| compound | space group | case | functional | calculated band gap E_g in the photovoltaic cell [eV] |
|---|---|---|---|---|
| In₃Te₄I | C2, #5 | light: sun, lifetime: 1, gap: G0W0, bands: semilocal | G0W0@r²SCAN, with r²SCAN's spin-orbit correction | 1.63 |